| crystal | case | theory | remark | result |
|---|---|---|---|---|
| In-Ga-Zn oxide (amorphous, 2:2:1 metal atomic ratio) | O atom (bonded to 3 In and 1 Zn at 1.99 to 2.17 Å), quenched, defect-free, sample ID 6 | r2SCAN with semicore states | such values missed their lab check; a learned potential made the glass | C_Q (e²qQ/h) of ¹⁷O 1.95 MHz |
| low-density non-crystalline InGaZnO₄ (mass density 5.53 g/cm³) | O atom (bonded to 3 In at 2.04 to 2.11 Å), quenched, defect-free, sample ID 2 | LAK on r2SCAN geometries | such values missed their lab check; a learned potential made the glass | C_Q (e²qQ/h) of ¹⁷O 4.70 MHz |
| In-Ga-Zn oxide (amorphous, 1:2:1 metal atomic ratio) | O atom (bonded to 3 Ga and 1 Zn; 2.90 Å from the defect) at an O vacancy (charge 0; the missing O was bonded to 3 Ga; nearest metals Ga at 1.6 Å, Ga at 1.8 Å, Ga at 2.4 Å, Zn at 2.7 Å and Ga at 3.5 Å) | r2SCAN meta-GGA | such values missed their lab check; a learned potential made the glass | C_Q (e²qQ/h) of ¹⁷O 2.83 MHz; quadrupolar asymmetry 0.62 |
| amorphous In-Ga-Zn oxide (In:Ga:Zn = 2:1:1) | O atom (bonded to 1 In, 1 Ga and 2 Zn; 3.28 Å from the defect) at an O vacancy (charge 0; the missing O was bonded to 1 In and 2 Ga; nearest metals In at 1.5 Å, Ga at 1.7 Å, Ga at 2.8 Å, Zn at 3.2 Å and Zn at 3.3 Å) | LAK on r2SCAN geometries | such values missed their lab check; a learned potential made the glass | C_Q (e²qQ/h) of ¹⁷O 2.56 MHz |